A neutral O interstitial in ScTeS (Cmcm) (36-atom cell) was studied in r²SCAN, where its largest displacement of a host atom equals 0.480 Å.
Within r2SCAN+rVV10, Brᵢ⁰ in tin(II) bromide (P6₃/m) (supercell size: 36 atoms) is found to have a largest displacement of a host atom of 0.304 Å.
NbGaF₆ (Fm3̄m) was studied in PBEsol, where its lattice parameter a equals 8.974 Å, its mass density equals 2.542 g cm⁻³, its average nearest-neighbor distance equals 1.990 Å and its minimum nearest-neighbour distance equals 1.905 Å.
Within r²SCAN, V₄CrMn₃(110) surface (P4/mmm) (t_film = 10.1 Å) is found to have a work function of 4.83 eV.
P substituting for O (5-fold site) in KBa3Ru2O9 (P-3m1) (1 in 18) was studied in r²SCAN (remark: not the ground state), where its electronic DOS in a window of about ±0.4 eV centered on the Fermi energy equals 0.345 states/eV per atom, its spin polarization P close to the Fermi level equals 88.53 %, its M_tot per cell equals 9 Bohr magnetons and its maximum local spin moment equals 1.429 Bohr magnetons.
Within HSE06, V_{Mg}⁰ (12-fold site) in CaMg₆Cu₆ (P6/mmm) (39-atom simulation cell, with respect to the elemental phases) (remark: doubtful: it includes the strain energy of another functional's geometry) is found to have an energy of formation of -0.13 eV.
Ba2CuO4 (I4/mmm) was studied in HSE06, where its calculated bandgap energy equals 0.00 eV.
Within PBEsol, BaSn₂O₃ (Imma) is found to have a harmonic average of the effective mass of holes over crystal directions of 0.338 mₑ.
Within r2SCAN+rVV10, a freestanding sheet of AcSbOSe₂ (P4/nmm) (1 ML) is found to have an energy of cleavage of 0.51 J m⁻².
Ru_{Mo} in hexagonal molybdenum phosphide (site fraction 1/27) was studied in PET-MAD-S 1.6 (machine-learned potential), where its energy of substitution equals 0.86 eV.
Within LDA, Fe₃Pt₅ (C2/c) is found to have an electronic DOS in a window of about ±0.4 eV centered on the Fermi energy of 0.880 states/eV per atom, a spin polarization P close to the Fermi level of -41.00 % and a maximum local spin moment of 3.048 Bohr magnetons.
Within r²SCAN, Pd₄Cu₅(100) surface (I4/mmm) (t_film = 8.0 Å) is found to have a surface formation energy of 1.79 J m⁻².
A neutral Sn-on-Ni antisite in Y12Ni6Sn (Im-3) (38-atom cell) was studied in r²SCAN, where its mean radial displacement of the defect's first coordination shell (positive outward) equals 0.165 Å and its largest displacement of a host atom equals 0.359 Å.
A freestanding sheet of Ga₂TeS was studied in r²SCAN, where its harmonic average of the effective mass of holes over crystal directions equals 0.226 mₑ and its largest normal-mode wavenumber at the simulation cell's Brillouin-zone center equals 331.2 cm-1.
hexagonal potassium bismuthide(0001) surface (P6₃/mmc) (t_film = 5.4 Å) was studied in HSE06, where its calculated minimum direct band gap equals 0.711 eV.
Within HLE17, a freestanding sheet of CoAlCl₆ (C2) (N = 3 layers) is found to have an ionization potential of 9.22 eV.
A neutral C vacancy (next to 5 Hf and 1 Zr) in HfZrCN (P4mm) (48-atom cell) was studied in r²SCAN, where its electronic DOS in a window of about ±0.4 eV centered on the Fermi energy equals 0.243 states/eV per atom.
Within LDA, V_{Sn}⁰ (next to 3 Ge and 1 Sn) in SnGe (Cm) (36-atom supercell, Ge-rich conditions) (remark: doubtful: a label or description may not fit the structure that was computed) is found to have an energy of formation of 2.00 eV.
Hf2Au2In (P42/mnm) was studied in vdW-DF-cx (remark: doubtful: it includes the strain energy of another functional's geometry), where its E_f equals -0.47 eV/atom.
Within r²SCAN, Ni₄Cu (C2/m) is found to have a longitudinal acoustic velocity (polycrystalline average) of 5.941 km/s, a transverse wave speed cT in a polycrystalline solid of 3.140 km/s and a Debye temperature derived from elastic moduli of 474.6 K.
Within r2SCAN+SOC, NbO-type tungsten mononitride(110) surface (t_film = 9.6 Å) is found to have a surface formation energy of 3.55 J m⁻².
Within vdW-DF, thallium nitrite (P3₁21) is found to have an average electron effective mass of 1.31 mₑ.
IrPtGe2 (P21/m) was studied in PET-MAD-S 1.6 (machine-learned potential), where its bulk modulus equals 144 GPa.
Within PBEsol, HfPt₂Au (P4/mmm) is found to have an E_f of -0.82 eV/atom.
Within PBEsol+DMFT, Co substituting for Ru (next to 5 As and 1 P) in Ru2As3P (Pm) (1 in 8) is found to have a largest lasting magnetic moment of any d shell in the paramagnetic regime of 0.525 Bohr magnetons and a largest instantaneous d-electron local moment of 1.401 Bohr magnetons.
Within r²SCAN, Br_{O} in α-silver gallium oxide (R3̄m) (site fraction 1/14) is found to have a lattice parameter a of 3.023 Å, a length of lattice vector c of 19.53 Å, an average bond length at the dopant site (4 nearest neighbors) of 2.504 Å and a per-atom volume change ΔV/V0 of 7.043 %.
Within rVV10, a freestanding sheet of LaH₂Cl (R3̄m) (N = 2 layers) is found to have a harmonic average of the effective mass of holes over crystal directions of 0.377 mₑ.
Within r²SCAN, Sn substituting for Al (site 1 of 3) in RuCu4Al10 (I4/mmm) (1 in 20) is found to have an energy of substitution of 0.58 eV.
Within HSE06, MnMo₅Ru₂C₄N₄ (Cm) (intermediate defect pair) (remark: doubtful: it includes the strain energy of another functional's geometry) is found to have a pair interaction energy (negative = attractive) of -1.320 eV.
Within r²SCAN, In_{Sn} in ζ-Cu₁₀Sn₃ (P6₃/m) (site fraction 1/6) (remark: doubtful) is found to have an energy of substitution of -0.31 eV.
P_{S} (site 1 of 7) in Hf₂Zr₂S₇Se (P3m1) (site fraction 1/28) was studied in r2SCAN+D3(BJ) (remark: doubtful), where its calculated widest band gap in the vicinity of the Fermi level equals 0.571 eV.
The (001) surface of ZrTiSn (P4/nmm) (7.7 Å film) was studied in v2-sregTM, where its calculated bandgap energy equals 0.00 eV.